DFT results

Crystal, Space group, Case, Method, Remark, Result
Au4SnP10, R3m, conduction electrons, r²SCAN+SOC, "The undoped crystal's own electrons and holes change the coefficient by 10 μV/K or more up to 10²⁰ per cm³ at 300 K, up to 10²⁰ at 600 K and up to 10²⁰ at 900 K, and the second set's often at heavier doping and lower temperature too. Those values hang on the overlap, and on giving electrons and holes the same relaxation time. r2SCAN can close a real gap. HSE06 gives these bands no gap", Seebeck coefficient at 600 K (doping 1e+18 per cm³) -6 μV/K; Seebeck coefficient at 600 K (doping 1e+19 per cm³) -7 μV/K; Seebeck coefficient at 600 K (doping 1e+20 per cm³) -23 μV/K; Seebeck coefficient at 600 K (doping 1e+21 per cm³) -42 μV/K
La4N2Te2Se, C2/m, -, r²SCAN+rVV10 and r²SCAN, -, hole Frohlich coupling 1.52; hole polaron binding 50 meV; hole polaron mass 0.86 m_e; mean longitudinal polar phonon 32 meV
YBi(PO4)2, I-4m2, -, DFT-r2SCAN, -, "rms displacement at 298 K (O, c) 0.074 Å; rms displacement at 298 K (O, perpendicular to c) 0.097 Å"
Ag2PbO2, C2/c, at 300 K, DFT-r2SCAN, -, lattice thermal conductivity (a) 2.6 W/(m K); lattice thermal conductivity (b) 1.7 W/(m K); lattice thermal conductivity (c) 2.4 W/(m K)
La6UO12, R-3, at T = 600 K, DFT-r2SCAN, -, frequency below which heat is carried (50%) 52 cm-1; frequency below which heat is carried (90%) 123 cm-1
Mg2ZnN2, I4/mmm, free holes, r²SCAN+SOC, "The undoped crystal's own electrons and holes change the coefficient by 10 μV/K or more up to 10¹⁸ per cm³ at 600 K and up to 10¹⁹ at 900 K, and the second set's often at heavier doping and lower temperature too. Those values, of which some even have their sign reversed, hang on the gap, and on giving electrons and holes the same relaxation time. r2SCAN usually makes a gap too narrow. HSE06 gives these bands a gap of 1.33 eV", Seebeck coefficient at 900 K (doping 1e+18 per cm³) -81 μV/K; Seebeck coefficient at 900 K (doping 1e+19 per cm³) 341 μV/K; Seebeck coefficient at 900 K (doping 1e+20 per cm³) 407 μV/K; Seebeck coefficient at 900 K (doping 1e+21 per cm³) 216 μV/K
ZnScGaO4, Imma, -, DFT-r2SCAN, -, rms displacement along one axis at 0 K (Zn) 0.041 Å; rms displacement along one axis at 0 K (Sc) 0.041 Å; rms displacement along one axis at 0 K (Ga) 0.037 Å; rms displacement along one axis at 0 K (O) 0.052 Å
PbTaF7, P21/m, -, DFT-r2SCAN, -, static permittivity 19.1